{"compound": "zinc-blende gallium arsenide", "system": "P-for-Ga substitution (P_Ga), charge +1, spin 1/2, about C3v symmetry, nucleus: As with 4 Ga at 2.45 to 2.47 Å, 4.0 Å from the atom with the most spin, mean of 3 alike", "method": "DFT-HSE06", "remark": "rough, as it's sensitive to the k-mesh; the isotropic part lacks core polarization; in a test radical the isotropic part was over 25% off the all-electron value", "principal HFCC A(⁷⁵As), smallest in magnitude [MHz]": 10.7, "arsenic-75 hyperfine tensor eigenvalue with the middle absolute value [MHz]": 11.2, "⁷⁵As principal hyperfine coupling constant of largest magnitude [MHz]": 18.5}